First-principles data

r2SCAN with HSE06's shift run on melt-quenched amorphous 92.5SiO2-7.5B2O3 (mol%) (remark: a learned potential made the glass) finished: computed Eg (Tauc) = 8.401 eV, n (λ = 633 nm) = 1.460